At the r2SCAN meta-GGA level, tetragonal In2GeTe [I-42d] (-0.8% (001) biaxial strain) shows a frequency of the lowest Γ-point optical mode (negative values denote imaginary frequencies) of 40.58 cm-1.
According to HSE06 hybrid DFT, orthorhombic intermetallic Ta2Pd [Fmmm] (remark: doubtful: it includes the strain energy of another functional's geometry) has a ΔEf of -0.30 eV per atom.
According to HSE06 hybrid DFT, tetragonal Li2TlBiO4 (lithium thallium bismuth oxide) [I-42m] has a frequency of the lowest Γ-point optical mode (negative values denote imaginary frequencies) of 95.92 cm-1.
According to r2SCAN+rVV10, Mg2Si2P3Sb [C2] has a calculated min. direct gap of 1.246 eV.
According to HSE06+D3(BJ), trigonal Mo3S3Se2Te [P3m1] has a volume per atom of 18.3 Å³/atom.
At the DFT (PBEsol) level, monoclinic Pb3Sn2ZnTe6 (lead tin zinc telluride) [C2/m] shows a calculated energy band gap of 0.00 eV.
According to r2SCAN+SOC, SrCaPt2Ga [C2] has a volume per atom of 22.4 Å³/atom.
At the TASK level, tetragonal SrSnS2 (strontium tin sulfide) [P4/mmm] shows a directionally averaged hole effective mass (harmonic mean) of 0.082 m₀.